Computed values

r²SCAN ΔSCF on r²SCAN+rVV10 geometries predicts that a Hf atom (in C11H24HfN3; bonded to 3 N and 5 C, and to O of the surface) of reacted HfCp(NMe2)3 (turned into C11H24HfN3 (with H from the slab, on Hf and O)) on hydroxylated m-HfO2(001) slab with 7.6 bridge-bonded OH per nm² of surface (adsorbate coverage of 0.95 per nm²) (remark: its lab check passed, but had no case like this; other products may be lower; less sure for a transition metal in a compound) has a core-level Hf 4f7/2 binding-energy shift (relative to the substrate's own line) of 0.40 eV, an initial-state part of the Hf 4f7/2 shift (relative to the substrate's own line) of 0.66 eV and a final-state (screening) part of the Hf 4f7/2 shift (relative to the substrate's own line) of -0.26 eV.